Relaxed structures from a DFT study of atomic Cl adsorbed on Si-terminated tetragonal MoSi2(112) precovered with 5.6 I per nm²

They can include metastable forms and reference structures, such as a clean host or a free molecule. Learned potentials proposed many of the starting structures, and made any amorphous part.

A slab (ClI7Mo24Si60), relaxed in rev-vdW-DF2 with the first 48 atoms held:
92
Lattice="12.8556 0 0 -3.222 9.6417 0 0 0 25" pbc="T T F"
Si 3.178 3.18 6
Si 9.606 3.18 6
Si -0.039 6.394 6
Si 6.389 6.394 6
Si 3.172 9.608 6
Si 9.6 9.608 6
Si 5.609 2.397 6.673
Si 12.036 2.397 6.673
Si 2.392 5.611 6.673
Si 8.82 5.611 6.673
Si -0.825 8.825 6.673
Si 5.603 8.825 6.673
Mo 1.581 1.583 7.321
Mo 8.009 1.583 7.321
Mo 4.793 4.797 7.321
Mo 11.22 4.797 7.321
Mo 1.576 8.011 7.321
Mo 8.004 8.011 7.321
Si 3.982 0.769 7.968
Si 10.41 0.769 7.968
Si 0.765 3.983 7.968
Si 7.193 3.983 7.968
Si 3.977 7.197 7.968
Si 10.404 7.197 7.968
Si 3.196 3.199 8.641
Si 9.624 3.199 8.641
Si -0.02 6.413 8.641
Si 6.407 6.413 8.641
Si 3.191 9.627 8.641
Si 9.619 9.627 8.641
Mo 5.597 2.385 9.289
Mo 12.024 2.385 9.289
Mo 2.38 5.599 9.289
Mo 8.808 5.599 9.289
Mo -0.836 8.813 9.289
Mo 5.591 8.813 9.289
Si 1.57 1.571 9.937
Si 7.997 1.571 9.937
Si 4.781 4.785 9.937
Si 11.209 4.785 9.937
Si 1.564 7.999 9.937
Si 7.992 7.999 9.937
Si 4 0.787 10.609
Si 10.428 0.787 10.609
Si 0.784 4.001 10.609
Si 7.212 4.001 10.609
Si 3.995 7.215 10.609
Si 10.423 7.215 10.609
Mo 3.2 9.625 11.247
Mo 9.603 9.629 11.242
Mo 3.178 3.192 11.261
Mo 9.627 3.179 11.277
Mo -0.021 6.391 11.26
Mo 6.419 6.417 11.255
Si 5.63 2.392 11.857
Si 11.969 2.444 11.869
Si 2.382 5.606 11.868
Si 8.84 5.618 11.876
Si -0.851 8.826 11.892
Si 5.602 8.829 11.874
Si 1.736 1.526 12.591
Si 8.034 8.047 12.602
Si 8.009 1.563 12.723
Si 4.801 4.785 12.733
Si 1.595 7.999 12.738
Si 11.247 4.808 12.777
Mo 4.06 0.783 13.13
Mo 7.201 4.01 13.101
Mo 4.01 7.204 13.103
Mo 0.839 4.038 13.24
Mo 10.434 7.229 13.164
Mo 10.428 0.72 13.27
Si 3.265 3.119 13.847
Si 9.505 3.4 13.829
Si 6.419 6.347 13.826
Si 0.008 6.365 13.828
Si 3.216 9.561 13.841
Si -0.127 1.678 13.99
Si 5.794 2.336 14.464
Si 2.742 5.512 14.455
Si 8.792 5.725 14.517
Si 5.685 8.618 14.492
Si -0.478 8.659 14.483
Si 9.322 9.05 14.502
I 9.815 1.909 15.837
I 0.379 3.236 15.99
Cl 9.051 9.03 16.579
I 5.76 2.356 16.962
I 8.857 5.444 17.007
I 2.855 5.574 16.96
I 5.469 8.399 16.996
I -0.176 8.617 16.96

A slab (ClI7Mo24Si60), relaxed in rev-vdW-DF2 with the first 48 atoms held:
92
Lattice="12.8556 0 0 -3.222 9.6417 0 0 0 25" pbc="T T F"
Si 3.178 3.18 6
Si 9.606 3.18 6
Si -0.039 6.394 6
Si 6.389 6.394 6
Si 3.172 9.608 6
Si 9.6 9.608 6
Si 5.609 2.397 6.673
Si 12.036 2.397 6.673
Si 2.392 5.611 6.673
Si 8.82 5.611 6.673
Si -0.825 8.825 6.673
Si 5.603 8.825 6.673
Mo 1.581 1.583 7.321
Mo 8.009 1.583 7.321
Mo 4.793 4.797 7.321
Mo 11.22 4.797 7.321
Mo 1.576 8.011 7.321
Mo 8.004 8.011 7.321
Si 3.982 0.769 7.968
Si 10.41 0.769 7.968
Si 0.765 3.983 7.968
Si 7.193 3.983 7.968
Si 3.977 7.197 7.968
Si 10.404 7.197 7.968
Si 3.196 3.199 8.641
Si 9.624 3.199 8.641
Si -0.02 6.413 8.641
Si 6.407 6.413 8.641
Si 3.191 9.627 8.641
Si 9.619 9.627 8.641
Mo 5.597 2.385 9.289
Mo 12.024 2.385 9.289
Mo 2.38 5.599 9.289
Mo 8.808 5.599 9.289
Mo -0.836 8.813 9.289
Mo 5.591 8.813 9.289
Si 1.57 1.571 9.937
Si 7.997 1.571 9.937
Si 4.781 4.785 9.937
Si 11.209 4.785 9.937
Si 1.564 7.999 9.937
Si 7.992 7.999 9.937
Si 4 0.787 10.609
Si 10.428 0.787 10.609
Si 0.784 4.001 10.609
Si 7.212 4.001 10.609
Si 3.995 7.215 10.609
Si 10.423 7.215 10.609
Mo -0.012 6.411 11.241
Mo 6.393 6.414 11.245
Mo 3.211 3.203 11.264
Mo 9.622 3.18 11.256
Mo 3.19 9.608 11.279
Mo 9.602 9.621 11.259
Si 5.629 2.406 11.883
Si 12.029 2.393 11.866
Si 2.394 5.61 11.869
Si 8.791 5.61 11.895
Si -0.804 8.821 11.854
Si 5.534 8.879 11.878
Si 4.826 4.835 12.599
Si 8.165 7.955 12.58
Si 11.238 4.786 12.73
Si 1.572 7.988 12.704
Si 1.584 1.573 12.756
Si 8.025 1.593 12.781
Mo 3.984 0.791 13.103
Mo 0.795 3.994 13.103
Mo -2.372 7.214 13.127
Mo 10.481 0.834 13.23
Mo 7.222 4.018 13.178
Mo 3.999 7.144 13.244
Si 6.271 0.211 13.837
Si 3.203 3.156 13.841
Si 9.652 3.153 13.819
Si -0.006 6.355 13.829
Si -3.182 9.55 13.85
Si 6.316 8.085 13.977
Si -0.488 2.309 14.458
Si 5.576 2.508 14.537
Si 9.198 5.441 14.484
Si 2.409 5.482 14.48
Si 6.075 5.828 14.547
Si -0.675 8.794 14.462
Cl 3.441 8.424 15.412
I 9.847 0.086 15.952
I 9.618 5.348 16.942
I 1.968 5.585 16.941
I -0.674 8.851 16.949
I 5.749 2.054 16.997
I -0.311 2.32 16.953
I 5.768 5.942 17.025

A slab (ClI7Mo24Si60), relaxed in rev-vdW-DF2 with the first 48 atoms held:
92
Lattice="12.8556 0 0 -3.222 9.6417 0 0 0 25" pbc="T T F"
Si 3.178 3.18 6
Si 9.606 3.18 6
Si -0.039 6.394 6
Si 6.389 6.394 6
Si 3.172 9.608 6
Si 9.6 9.608 6
Si 5.609 2.397 6.673
Si 12.036 2.397 6.673
Si 2.392 5.611 6.673
Si 8.82 5.611 6.673
Si -0.825 8.825 6.673
Si 5.603 8.825 6.673
Mo 1.581 1.583 7.321
Mo 8.009 1.583 7.321
Mo 4.793 4.797 7.321
Mo 11.22 4.797 7.321
Mo 1.576 8.011 7.321
Mo 8.004 8.011 7.321
Si 3.982 0.769 7.968
Si 10.41 0.769 7.968
Si 0.765 3.983 7.968
Si 7.193 3.983 7.968
Si 3.977 7.197 7.968
Si 10.404 7.197 7.968
Si 3.196 3.199 8.641
Si 9.624 3.199 8.641
Si -0.02 6.413 8.641
Si 6.407 6.413 8.641
Si 3.191 9.627 8.641
Si 9.619 9.627 8.641
Mo 5.597 2.385 9.289
Mo 12.024 2.385 9.289
Mo 2.38 5.599 9.289
Mo 8.808 5.599 9.289
Mo -0.836 8.813 9.289
Mo 5.591 8.813 9.289
Si 1.57 1.571 9.937
Si 7.997 1.571 9.937
Si 4.781 4.785 9.937
Si 11.209 4.785 9.937
Si 1.564 7.999 9.937
Si 7.992 7.999 9.937
Si 4 0.787 10.609
Si 10.428 0.787 10.609
Si 0.784 4.001 10.609
Si 7.212 4.001 10.609
Si 3.995 7.215 10.609
Si 10.423 7.215 10.609
Mo 3.18 9.623 11.227
Mo 9.614 9.636 11.246
Mo 3.198 3.196 11.269
Mo 9.609 3.204 11.265
Mo -0.002 6.405 11.31
Mo 6.409 6.379 11.273
Si -0.804 2.412 11.864
Si 5.561 2.42 11.858
Si 8.818 5.602 11.865
Si -0.829 8.846 11.859
Si 5.566 8.841 11.887
Si 2.395 5.594 11.988
Si 8.11 1.536 12.616
Si 4.868 4.754 12.635
Si 1.66 8.065 12.635
Si 1.569 1.591 12.681
Si 7.982 8.006 12.711
Si 11.232 4.81 12.752
Mo 3.978 0.798 13.147
Mo 10.457 0.792 13.122
Mo 10.381 7.25 13.089
Mo 0.783 3.938 13.175
Mo 4.062 7.211 13.153
Mo 7.279 4.016 13.26
Si 9.684 3.145 13.84
Si -0.185 6.823 13.803
Si 9.555 9.576 13.822
Si 3.163 3.094 13.898
Si 6.445 6.362 13.851
Si 6.188 1.66 14.043
Si -0.738 2.326 14.478
Si 9.103 5.591 14.459
Si 5.952 8.676 14.479
Si 2.941 8.998 14.506
Si -1.011 9.15 14.518
Si 3.511 5.348 14.694
I 0.601 5.382 15.701
I 6.912 3.061 16.031
Cl 2.452 8.814 16.529
I 11.967 2.252 16.988
I 9.258 5.712 16.956
I 6.175 8.691 16.961
I -1.139 9.086 17.01
I 4.002 5.165 17.16

A slab (ClI7Mo24Si60), relaxed in rev-vdW-DF2 with the first 48 atoms held:
92
Lattice="12.8556 0 0 -3.222 9.6417 0 0 0 25" pbc="T T F"
Si 3.178 3.18 6
Si 9.606 3.18 6
Si -0.039 6.394 6
Si 6.389 6.394 6
Si 3.172 9.608 6
Si 9.6 9.608 6
Si 5.609 2.397 6.673
Si 12.036 2.397 6.673
Si 2.392 5.611 6.673
Si 8.82 5.611 6.673
Si -0.825 8.825 6.673
Si 5.603 8.825 6.673
Mo 1.581 1.583 7.321
Mo 8.009 1.583 7.321
Mo 4.793 4.797 7.321
Mo 11.22 4.797 7.321
Mo 1.576 8.011 7.321
Mo 8.004 8.011 7.321
Si 3.982 0.769 7.968
Si 10.41 0.769 7.968
Si 0.765 3.983 7.968
Si 7.193 3.983 7.968
Si 3.977 7.197 7.968
Si 10.404 7.197 7.968
Si 3.196 3.199 8.641
Si 9.624 3.199 8.641
Si -0.02 6.413 8.641
Si 6.407 6.413 8.641
Si 3.191 9.627 8.641
Si 9.619 9.627 8.641
Mo 5.597 2.385 9.289
Mo 12.024 2.385 9.289
Mo 2.38 5.599 9.289
Mo 8.808 5.599 9.289
Mo -0.836 8.813 9.289
Mo 5.591 8.813 9.289
Si 1.57 1.571 9.937
Si 7.997 1.571 9.937
Si 4.781 4.785 9.937
Si 11.209 4.785 9.937
Si 1.564 7.999 9.937
Si 7.992 7.999 9.937
Si 4 0.787 10.609
Si 10.428 0.787 10.609
Si 0.784 4.001 10.609
Si 7.212 4.001 10.609
Si 3.995 7.215 10.609
Si 10.423 7.215 10.609
Mo 3.206 3.197 11.244
Mo 9.608 3.201 11.248
Mo -0.039 6.405 11.257
Mo 6.41 6.391 11.277
Mo 3.204 9.632 11.254
Mo 9.616 9.604 11.251
Si 5.61 2.401 11.875
Si 12.008 2.398 11.895
Si 2.414 5.606 11.854
Si 8.754 5.654 11.877
Si -0.834 8.822 11.859
Si 5.624 8.835 11.88
Si 8.046 1.622 12.613
Si -1.486 4.74 12.597
Si 1.6 1.569 12.736
Si 4.795 4.776 12.721
Si 1.582 7.996 12.738
Si 8.026 8.018 12.772
Mo 4.014 0.776 13.095
Mo 0.845 4 13.125
Mo 3.983 7.224 13.099
Mo 10.444 0.802 13.177
Mo -2.372 7.262 13.234
Mo 7.213 3.931 13.284
Si 3.223 3.137 13.836
Si 0.045 6.327 13.838
Si 6.284 6.611 13.835
Si 3.202 9.565 13.823
Si 9.646 9.572 13.811
Si 9.51 4.914 14.014
Si -0.453 8.714 14.447
Si -0.401 2.209 14.489
Si 5.67 2.19 14.494
Si 9.346 2.636 14.542
Si 2.562 5.561 14.462
Si 5.574 8.93 14.523
I 6.57 5.109 15.84
I 9.97 6.533 15.99
Cl -0.352 8.734 16.539
I 0.14 1.991 16.924
I 5.292 1.918 16.971
I 2.461 5.626 16.956
I 5.574 8.566 17.007
I 9.169 2.718 17.051

A slab (I7Mo24Si60), relaxed in rev-vdW-DF2 with the first 48 atoms held:
91
Lattice="12.8556 0 0 -3.222 9.6417 0 0 0 25" pbc="T T F"
Si 3.178 3.18 6
Si 9.606 3.18 6
Si -0.039 6.394 6
Si 6.389 6.394 6
Si 3.172 9.608 6
Si 9.6 9.608 6
Si 5.609 2.397 6.673
Si 12.036 2.397 6.673
Si 2.392 5.611 6.673
Si 8.82 5.611 6.673
Si -0.825 8.825 6.673
Si 5.603 8.825 6.673
Mo 1.581 1.583 7.321
Mo 8.009 1.583 7.321
Mo 4.793 4.797 7.321
Mo 11.22 4.797 7.321
Mo 1.576 8.011 7.321
Mo 8.004 8.011 7.321
Si 3.982 0.769 7.968
Si 10.41 0.769 7.968
Si 0.765 3.983 7.968
Si 7.193 3.983 7.968
Si 3.977 7.197 7.968
Si 10.404 7.197 7.968
Si 3.196 3.199 8.641
Si 9.624 3.199 8.641
Si -0.02 6.413 8.641
Si 6.407 6.413 8.641
Si 3.191 9.627 8.641
Si 9.619 9.627 8.641
Mo 5.597 2.385 9.289
Mo 12.024 2.385 9.289
Mo 2.38 5.599 9.289
Mo 8.808 5.599 9.289
Mo -0.836 8.813 9.289
Mo 5.591 8.813 9.289
Si 1.57 1.571 9.937
Si 7.997 1.571 9.937
Si 4.781 4.785 9.937
Si 11.209 4.785 9.937
Si 1.564 7.999 9.937
Si 7.992 7.999 9.937
Si 4 0.787 10.609
Si 10.428 0.787 10.609
Si 0.784 4.001 10.609
Si 7.212 4.001 10.609
Si 3.995 7.215 10.609
Si 10.423 7.215 10.609
Mo 6.414 6.41 11.242
Mo 3.176 3.195 11.27
Mo 9.627 3.172 11.258
Mo -0.009 6.391 11.262
Mo 3.196 9.625 11.251
Mo 9.602 9.639 11.291
Si 11.989 2.449 11.839
Si 5.626 2.392 11.859
Si 2.392 5.615 11.859
Si 8.847 5.6 11.854
Si -0.816 8.828 11.871
Si 5.595 8.838 11.864
Si 1.674 1.548 12.668
Si 8.003 1.564 12.719
Si 4.805 4.786 12.714
Si 1.609 8.003 12.749
Si 7.985 7.993 12.654
Si 11.24 4.777 12.81
Mo 4.037 0.79 13.135
Mo 7.216 4.007 13.106
Mo 4.028 7.212 13.106
Mo 10.447 7.204 13.121
Mo 10.432 0.752 13.266
Mo 0.84 4.052 13.259
Si 9.53 3.329 13.842
Si 6.428 6.308 13.824
Si -0.004 6.394 13.832
Si 3.272 3.136 13.859
Si 9.575 9.328 13.946
Si 3.219 9.567 13.856
Si -0.28 1.944 14.139
Si 2.744 5.536 14.447
Si 5.788 2.338 14.464
Si 8.873 5.683 14.471
Si 5.803 8.561 14.466
Si -0.532 8.701 14.48
I 9.733 1.833 15.914
I 0.34 3.39 16.117
I 2.745 5.855 16.94
I 5.714 2.403 16.97
I 9.086 5.607 16.962
I 5.936 8.172 16.967
I -0.688 8.809 16.976
